Simulation summary

Crystal; Space group; System; Functional; Remark; Result; experiment
trigonal YTlPbI6; No. 149; -; BLYP; -; "Hill-averaged shear modulus GH 3.91 GPa; VRH-averaged elastic modulus E 10.42 GPa; elastic constant C11 19.54 GPa; elastic constant C12 11.07 GPa; elastic constant C13 6.90 GPa"; -
cubic Cr3Si; No. 223; (001) in-plane biaxial strain of -3.6%; r2SCAN meta-GGA; -; "density of states within about 0.2 eV of the Fermi energy 0.603 states/eV per atom; strain energy Es 59.83 meV per atom; average of the two in-plane principal stresses (tension taken as positive) -25.29 GPa"; -
hexagonal SrNi2In3; No. 191; -; GGA-PBEsol; -; volume 21 Å^3/atom; -
C15 TiCo2; No. 227; applied [001]–[110] shear of +1.8%; GGA-PBEsol; without LO-TO splitting; highest Γ-point phonon frequency 394 1/cm; -
tetragonal Mg2Zn3O5; No. 119; -; HSE06 hybrid DFT; -; theoretical energy gap 3.1 eV; Zn0.6Mg0.4O (alloy, wurtzite, P63mc): optical gap = 4.35 eV (film, 298 K, direct-gap plot, excitonic edge, barrier layer, optical transmittance)
monoclinic NaSbO2; No. 15; -; PET-OMat-S (machine-learned potential); -; "Hill-averaged shear modulus GH 17.69 GPa; VRH-averaged elastic modulus E 45.07 GPa; Poisson's ratio (Hill) 0.274; longitudinal wave speed cL in a polycrystal 3.524 km/s; polycrystalline shear wave velocity 1.966 km/s; Debye temperature ΘD from the average sound velocity 258.4 K"; -
Cd2HgZnTe2SeS; Pmm2; -; GGA-PBEsol; -; formation energy from the elements -0.4 eV atom⁻¹; -
monoclinic Al6P3SbAs2; No. 8; -; TASK; -; me* 0.32 mₑ; -
trigonal ZnCd2Te3; No. 156; -; HSE06 hybrid DFT; -; theoretical energy gap 1.6 eV; -
triclinic Al2SeSH2; No. 1; -; MACE-MPA-0+D3(BJ) (machine-learned potential); -; formation energy from the elements -0.6 eV atom⁻¹; -
Nd2AuZnSi2; P-6m2; at 6 GPa; PBEsol+U; -; magnetic moment per atom 1.1 μB per atom; -
hexagonal TaIrNi; No. 194; -; r2SCAN meta-GGA; -; "phonon-limited in-plane resistivity ρab at 300 K 32.47 μΩ-cm; c-axis ρe-ph at 300 K 16.08 μΩ-cm; electron-phonon mass enhancement parameter λ 0.206; 300 K electron mean free path 13.16 nm"; -